Simulation summary

1. ordered Sr0.25Ca0.75Se2 (P2, No. 3): AM05 formation energy referenced to the C2/c phases of SrSe2 and CaSe2 3.360 meV atom⁻¹